{"formula": "near-interfacial V_O defect with one N atom added, a-Al₂O₃ on a-InGaZnO₄", "case": "a-InGaZnO₄ side of interface 1, d = 6.4 Å", "xc": "HISS", "remark": "one site in one model; the defect moves or rebonds away from this site; a lower structure may be missing; the passivant doesn't stay bonded at the defect; includes a wider rearrangement of the stack; not checked against measurements", "detachment energy of nitrogen as a free atom when the Fermi level lies at the valence band edge of amorphous InGaZnO₄ [eV]": 6.41}